Calculated properties

[r2SCAN on HSE06 geometries] alpha-Al₂O₃, Cl_O–Y_Al center, charge 0, spin 1/2, about C1 symmetry, nucleus: O with 4 Al at 1.86 to 1.99 Å, 3.13 Å from the atom with the most spin (remark: this charge is never the stable one): quadrupole coupling eQVzz/h of ¹⁷O = 1.97 MHz, net spin on the atom (in its Voronoi cell) = 0.042 electrons
[r2SCAN on HSE06 geometries] monoclinic HfO₂ [P2₁/c, monoclinic], Sc_Hf–Sn_Hf center, charge 0, spin 1/2, about C1 symmetry, nucleus: O with 3 Hf at 2.03 to 2.16 Å, 2.78 Å from the atom with the most spin: quadrupole coupling eQVzz/h of ¹⁷O = -1.28 MHz, net spin on the atom (in its Voronoi cell) = 0.064 electrons
[PBEsol on HSE06 geometries] baddeleyite (ZrO₂), Cl_O–Mg_Zr center, charge 0, spin 1/2, on the O site with 3 Zr at a mean 2.09 Å, about C1 symmetry, nucleus: O with 3 Zr at 2.06 to 2.17 Å, 2.56 Å from the atom with the most spin (remark: this charge is never the stable one; the sign means little, as η is near 1): quadrupole coupling eQVzz/h of ¹⁷O = 1.31 MHz
[r2SCAN on HSE06 geometries] HfZrO4 [Pc], N on O's site next to Sc on Hf's site, polar orthorhombic phase, Hf and Zr in alternate (001) planes, charge +3, spin 1/2, on the O site with 2 Hf and 1 Zr at a mean 2.11 Å, about C1 symmetry, nucleus: O with 1 N at 1.34 Å, 1 Sc at 2.14 Å, 1 Zr at 2.37 Å and 1 Hf at 2.85 Å, 1.34 Å from the atom with the most spin: quadrupole coupling eQVzz/h of ¹⁷O = -12.0 MHz, net spin on the atom (in its Voronoi cell) = 0.190 electrons